hexagonal TiIrGe (P-6m2, No. 187) by r2SCAN meta-GGA => average volume per atom 15 Å3/atom
hexagonal LuAgPb (P-62m, No. 189) by r2SCAN meta-GGA => average Bader volume of Lu 17.3 Å^3, average Bader volume of Ag 22.4 Å^3, average Bader volume of Pb 31.0 Å^3
monoclinic Cu2NiO4 (C2/c, No. 15) by r2SCAN+U => mean net atomic charge of Cu from Bader analysis 1.20 e, mean net atomic charge of Ni from Bader analysis 1.40 e, mean net atomic charge of O from Bader analysis -0.95 e
rhombohedral Ba2SrZn2Ga2 (R-3m, No. 166) by r2SCAN+rVV10 => Ba-5d N(EF) per eV per Ba atom 0.59, Sr-4d N(EF) per eV per Sr atom 0.43, Zn-3d N(EF) per eV per Zn atom 0.012, Ga-4s N(EF) per eV per Ga atom 0.015, Ga-4p N(EF) per eV per Ga atom 0.74